DFT results

Pt$_3$Cu on an a-HfO$_2$ substrate by DFT-r2SCAN (remark: a learned potential made the glass; this method failed a lab check: effective work function on HfO₂) => effective work function (EWF) 4.897 eV
largely disordered AlBe on an a-ZrO$_2$ substrate, with 2 O/nm² at the interface by DFT-r2SCAN (remark: a learned potential made the glass; this method failed its lab check) => effective work function (EWF) 3.418 eV
largely disordered Ti$_3$Cd on an a-ZrO$_2$ substrate, with 4.5 O/nm² at the interface by DFT-r2SCAN (remark: a learned potential made the glass; this method failed its lab check) => effective work function (EWF) 3.552 eV
largely disordered Sc on amorphous HfO2 with 4.5 O/nm² between them by DFT-r2SCAN (remark: a learned potential made the glass; this method failed its lab check) => effective work function (EWF) 3.420 eV
crystalline AlTi on an a-Al$_2$O$_3$ substrate, with 2 O/nm² at the interface by DFT-r2SCAN (remark: a learned potential made the glass; this method failed its lab check) => effective work function (EWF) 3.639 eV
crystalline Pd$_3$Zr on an a-HfO$_2$ substrate by DFT-r2SCAN (remark: a learned potential made the glass; this method failed its lab check) => effective work function (EWF) 4.170 eV
BeNi on an a-Al$_2$O$_3$ substrate by DFT-r2SCAN (remark: a learned potential made the glass; this method failed a lab check: effective work function on HfO₂) => effective work function (EWF) 3.970 eV
W on amorphous HfSiO4 by DFT-r2SCAN (remark: a learned potential made the glass; this method failed a lab check: effective work function on HfO₂) => effective work function (EWF) 4.294 eV
Ta on an a-HfO$_2$ substrate by DFT-r2SCAN (remark: a learned potential made the glass; this method failed a lab check: effective work function on HfO₂) => effective work function (EWF) 3.738 eV
Co3Ca on amorphous ZrO2 by DFT-r2SCAN (remark: a learned potential made the glass; this method failed a lab check: effective work function on HfO₂) => effective work function (EWF) 3.548 eV
crystalline W$_3$Pt on an a-Al$_2$O$_3$ substrate, with 2 O/nm² at the interface by DFT-r2SCAN (remark: a learned potential made the glass; this method failed its lab check) => effective work function (EWF) 4.475 eV
Zn$_3$Mo on an a-Al$_2$O$_3$ substrate by DFT-r2SCAN (remark: a learned potential made the glass; this method failed a lab check: effective work function on HfO₂) => effective work function (EWF) 3.893 eV
ZnSi on amorphous HfO2 by DFT-r2SCAN (remark: a learned potential made the glass; this method failed a lab check: effective work function on HfO₂) => effective work function (EWF) 3.726 eV
crystalline Ti$_3$YN$_4$ on an a-HfO$_2$ substrate, with 2 O/nm² at the interface by DFT-r2SCAN (remark: a learned potential made the glass; this method failed its lab check) => effective work function (EWF) 4.186 eV
largely disordered Zr$_3$Ca on an a-Al$_2$O$_3$ substrate, with 4.5 O/nm² at the interface by DFT-r2SCAN (remark: a learned potential made the glass; this method failed its lab check) => effective work function (EWF) 3.364 eV
crystalline IrW on an a-ZrO$_2$ substrate, with 2 O/nm² at the interface by DFT-r2SCAN (remark: a learned potential made the glass; this method failed its lab check) => effective work function (EWF) 4.457 eV
largely disordered PtY on an a-HfO$_2$ substrate, with 7 O/nm² at the interface by DFT-r2SCAN (remark: a learned potential made the glass; this method failed its lab check) => effective work function (EWF) 3.941 eV
largely disordered RuY on an a-ZrO$_2$ substrate, with 7 O/nm² at the interface by DFT-r2SCAN (remark: a learned potential made the glass; this method failed its lab check) => effective work function (EWF) 3.468 eV
Sr3Ta on amorphous Al2O3 by DFT-r2SCAN (remark: a learned potential made the glass; this method failed a lab check: effective work function on HfO₂) => effective work function (EWF) 3.401 eV
crystalline Hf3W on amorphous HfO2 with 2 O/nm² between them by DFT-r2SCAN (remark: a learned potential made the glass; this method failed its lab check) => effective work function (EWF) 3.602 eV
crystalline Mo$_3$Ni on an a-Al$_2$O$_3$ substrate, with 2 O/nm² at the interface by DFT-r2SCAN (remark: a learned potential made the glass; this method failed its lab check) => effective work function (EWF) 4.191 eV
crystalline Ti$_3$VN$_4$ on an a-HfO$_2$ substrate by DFT-r2SCAN (remark: a learned potential made the glass; this method failed its lab check) => effective work function (EWF) 3.902 eV
crystalline Ti3Zr on amorphous HfO2 with 7 O/nm² between them by DFT-r2SCAN (remark: a learned potential made the glass; this method failed its lab check) => effective work function (EWF) 3.622 eV
crystalline HfNb on amorphous HfO2 with 2 O/nm² between them by DFT-r2SCAN (remark: a learned potential made the glass; this method failed its lab check) => effective work function (EWF) 3.702 eV